a learned potential, on a structure that the potential relaxed and DFT didn't gives lutetium tellurate in P2/c a volume by a learned potential, on a structure that it relaxed and DFT didn't of 11.95 Å³ per atom, a formation energy by a learned potential, on a structure that it relaxed and DFT didn't of -2.859 eV per atom and an energy above rivals by a learned potential, on a structure that it relaxed and DFT didn't of 18 meV per atom.